{"formula": "breaking of the Si-O bond in SiF₃-OH with H₂PO₄⁻ as the aqueous etching species", "case": "3 additional explicit H₂O, etchant at 1 mol L⁻¹, associative reaction path", "xc": "ωB97M-V/SMD//B3LYP-D4", "remark": "this method missed its lab check", "Gibbs free energy barrier at 25 °C (largest rise from the reactants or any preceding minimum) [kJ mol⁻¹]": 43.7, "log10(k_Eyring/s⁻¹) per bond at 25 °C with 1 mol/L etchant": 5.1, "dilute-limit log k at 25 °C (k = second-order Eyring rate constant per bond in M⁻¹ s⁻¹)": 8.6}
{"formula": "acid-hydrolytic rupture of the Si–N linkage of SiF₃-NHSiH₃ (a molecular model of silicon nitride) by H₃O⁺ in aqueous media", "case": "2 additional explicit water molecules, 1 M etchant, associative pathway, not the lowest path found", "xc": "DLPNO-CCSD(T)/CBS//B3LYP-D4 plus ωB97M-V/SMD solvation", "remark": "this method missed its lab check; ωB97M-V's Si-N barriers are far below those from measured etch rates", "Gibbs free energy barrier at 25 °C (largest rise from the reactants or any preceding minimum) [kJ mol⁻¹]": 55.6}
{"formula": "aqueous cleavage of the Si-Sb bond of SiH2(OH)-SbH2 (a cluster model of antimony-doped silicon) by HF with H3O⁺", "case": "reactants plus 3 explicit H2O, preformed etchant complex conc. 1 M, associative mechanism", "xc": "LC-ωPBE-D3(BJ)/SMD//B3LYP-D4", "remark": "this method missed its lab check", "Gibbs free energy barrier at 25 °C (largest rise from the reactants or any preceding minimum) [kJ mol⁻¹]": 85.6, "log10 of the Eyring rate constant per bond (s⁻¹) at 25 °C and 1 M preassociated etchant": -2.2}
{"formula": "Si-C bond of SiF₃-CH₂NH₂ cleaved by water in aqueous solution (a cluster model of an as-made or plasma-treated low-k film)", "case": "model with 3 extra explicit waters, reacting associatively in pure water", "xc": "DLPNO-CCSD(T)/CBS//B3LYP-D4 plus ωB97M-V/SMD solvation", "remark": "this method missed its lab check", "Gibbs free energy barrier at 25 °C (largest rise from the reactants or any preceding minimum) [kJ mol⁻¹]": 143.3, "per-bond log10 TST rate (rate in s⁻¹) in water alone at T = 25 °C": -12.3}